Calculated properties

formula; space group; system; theory; result
scandium yttrium indium oxide Sc6YInO12; R-3; -; DFT-r2SCAN; energy of formation -3.5 eV per atom
Y4AsP2Se; P2/m; +1.5% biaxial strain in the (001) plane; DFT-PBEsol; volume 23 Å³ per atom